Calculated properties

optB88-vdW//rev-vdW-DF2 predicts that SiH$_2$I$_2$* → SiH$_2$I* + I* on Br-precovered, Si-terminated TaSi$_2$(10$\bar{1}$2) (7.9 Br/nm²) (cell cross-section 1.53 nm^2) (remark: the same calculation in rev-vdW-DF2 missed its lab check on clean surfaces' barriers; the layer has a lower arrangement that the search missed; the surface itself rearranges; the layer rearranges into a higher form than its reference, and a lower one may exist; may include a further rebuilding of the surface; only an estimate, as no saddle converged) has an E$_{TS}$ relative to the gas-phase reactant of 2.06 eV.

r2SCAN predicts that a pair made of fluorine at the oxygen position and an oxygen vacancy ($\mathrm{F_{O}}$–$\mathrm{V_{O}}$) in ZrSiO$_4$ [I4$_1$/amd] (net charge +3 e) (remark: such values missed their lab check) has an initial-state O 1s BE shift vs. pristine bulk (one atom at 1.7 Å from the defect center, lower-valued of 2 distinct environments there) of 1.23 eV, an initial-state O 1s core-level binding energy shift relative to the pristine crystal for an atom 1.7 Å from the defect center (higher value of 2 inequivalent site types at that distance) of 1.41 eV, an initial-state Si 2p core-level binding energy shift relative to the pristine crystal for an atom 1.8 Å from the defect center of 1.99 eV, an initial-state O 1s core-level binding energy shift relative to the pristine crystal for an atom 3.1 Å from the defect center of 2.67 eV, an initial-state O 1s BE shift vs. pristine bulk (one atom at 3.2 Å from the defect center, lower-valued of 2 distinct environments there) of 0.80 eV and an initial-state O 1s core-level binding energy shift relative to the pristine crystal for an atom 3.2 Å from the defect center (higher value of 2 inequivalent site types at that distance) of 2.56 eV.